beta-Si3N4 [P63/m], vacancy of N, charge 0, spin 1/2, on the N site with 3 Si at a mean 1.73 Å, about Cs symmetry, nucleus: N with 3 Si at 1.72 to 1.75 Å, 4.59 Å from the atom with the most spin by r2SCAN on HSE06 geometries -> e²Qq/h (¹⁴N) -2.17 MHz, net spin within the atom's Voronoi cell 0.061 electrons